{"compound": "tBuNH2 adsorbed on α-cristobalite SiO2(101) with 2.4 OSiMe3 and 2.4 OH per nm²", "system": "undissociated, 0.61 molecules/nm²", "method": "r2SCAN+rVV10", "remark": "distant slab atoms move, so it may depend on the cell's size; one of several forms of this termination", "shortest hydrogen bond (O-H···N, from the surface's H to the acceptor) [Å]": 1.61, "largest change in C-C bond length on adsorption [Å]": -0.013}
{"compound": "aniline adsorbed on β-Si3N4(0001) with 6.0 NH2 and 6.0 NH per nm²", "system": "coverage 0.67 per nm², intact", "method": "r2SCAN+rVV10", "shortest hydrogen bond (N-H···N, from the adsorbate's H to the acceptor) [Å]": 2.08, "largest change in C-N bond length on adsorption [Å]": -0.014, "largest change in N-H bond length on adsorption [Å]": 0.010}